{"compound": "Si dangling bond (backed by three C) with the Si replaced by N, near the interface of Al₂O₃ on 4H-SiC(0001)", "system": "interface 1 (Al₂O₃ on the silicon face, (0001), of 4H-SiC), 0.9 Å into the 4H-SiC", "method": "HISS", "remark": "one site in one model; not checked against measurements", "passivation reaction energy (negative if exothermic) exchanging atoms with N2 molecules and Si (Fermi level at mid-gap of 4H-SiC) [eV]": 3.33}